Simulation summary

Within r2SCAN+rVV10, MoO2Cl2 adsorbed on a full inhibitor layer of ethanol (bound by EtOH → C2H5O* + ½ H2; 4.7 per nm²), less one molecule per cell, on Cu(111) (clean surface) (1.48 nm² cell) (remark: a better pose may have been missed; the inhibitors move aside, over an unknown barrier) is found to have a closest Cl···Cu contact, Cl of the molecule to Cu of the surface of 2.38 Å, a closest O···Cu contact, O of the molecule to Cu of the surface of 2.00 Å, a closest Mo···Cu contact, Mo of the molecule to Cu of the surface of 2.56 Å, a height of the precursor Mo atom above the topmost heavy atom of the undisturbed layer of -1.0 Å and a net molecular charge in the adsorbed state (Bader partitioning) of -0.98 e.